DFT results

compound & symmetry & functional & bulk modulus [GPa] \\
\hline
La4NiSn8 & Pmm2 & r²SCAN & 58 \\